Within rev-vdW-DF2, Mo3WS8 [P-6m2] is found to have a unit cell dimension a of 3.168 Å, a c-axis length of 24.71 Å, a density ρ of 5.629 g/cc and a mean NN distance of 2.411 Å. Pt4Au3Ag2Sn3 [P-3m1] (at 9 GPa) was studied in PBEsol, where its unit cell dimension a equals 4.522 Å, its c-axis length equals 11.18 Å, its density ρ equals 16.29 g/cc, its mean NN distance equals 2.725 Å, its shortest Au–neighbor distance in the first coordination shell equals 2.722 Å and its longest Au bond length in the first coordination shell equals 3.244 Å. Pb4SeS3 [Pm-3m] was studied in PBEsol, where its unit cell dimension a equals 5.961 Å, its density ρ equals 7.869 g/cc and its mean NN distance equals 2.981 Å. Within PBEsol, AuInTe2 [P3m1] is found to have a unit cell dimension a of 4.542 Å, a c-axis length of 7.356 Å, a density ρ of 7.165 g/cc and a mean NN distance of 2.749 Å. Within rev-vdW-DF2, Sb4NI [P3m1] is found to have a unit cell dimension a of 3.880 Å, a c-axis length of 24.15 Å, a density ρ of 6.622 g/cc and a mean NN distance of 2.790 Å. Within rev-vdW-DF2, W4SSe7 [P3m1] (+0.8% biaxial strain in the (0001) plane) is found to have a unit cell dimension a of 3.311 Å, a c-axis length of 25.92 Å, a density ρ of 8.906 g/cc, a mean NN distance of 2.530 Å, a shortest Se–neighbor distance in the first coordination shell of 2.547 Å and a longest Se bond length in the first coordination shell of 2.555 Å. GaInSSe [R3m] (uniaxially strained by +3% along [11-20]) was studied in r²SCAN+D3(BJ), where its unit cell dimension a equals 3.810 Å, its c-axis length equals 24.09 Å, its density ρ equals 4.772 g/cc, its mean NN distance equals 2.488 Å, its shortest Ga–neighbor distance in the first coordination shell equals 2.467 Å and its longest Ga bond length in the first coordination shell equals 2.616 Å. Cu7AgO4 [R-3m] was studied in PBEsol, where its unit cell dimension a equals 6.063 Å, its c-axis length equals 14.89 Å, its density ρ equals 6.481 g/cc and its mean NN distance equals 1.850 Å.